DFT results

## an O vacancy with added N near the interface of amorphous Al2O3 on amorphous InGaZnO4, 2.5 Å into the amorphous InGaZnO4 from interface 2
DFT-r2SCAN results
remark: one site in one model; the glass itself may hold the carrier; includes a wider rearrangement of the stack; an unsure charge correction; the same calculation in HSE06 missed its lab check
ε(+3/+2) − E_VBM, a-InGaZnO4: 0.71 eV

## near-interface oxygen vacancy in a-SiO2/a-InGaZnO4, site with 1 In, 1 Si and 1 Zn neighbors in amorphous SiO2, 0.3 Å away from interface 1
DFT-HSE06 results
remark: one site in one model; a metastable level; this method missed its lab check
ε(+1/0) − E_VBM, a-InGaZnO4: 2.39 eV
conduction band minimum of amorphous InGaZnO4 minus the (+1/0) charge transition level: 0.23 eV
ε(+1/0) − E_VBM, a-SiO2: 2.79 eV
conduction band minimum of amorphous SiO2 minus the (+1/0) charge transition level: 4.68 eV

## near-interface oxygen vacancy in a-HfO2/a-InGaZnO4, site with 1 Hf, 1 In and 1 Zn neighbors in amorphous InGaZnO4, 0.7 Å away from interface 1
DFT-r2SCAN results
remark: one site in one model; a metastable level in HSE06; the glass itself may hold the carrier; a nearby site is lower; a lower state of another sort isn't counted; the same calculation in HSE06 missed its lab check
ε(+1/0) − E_VBM, a-InGaZnO4: 1.36 eV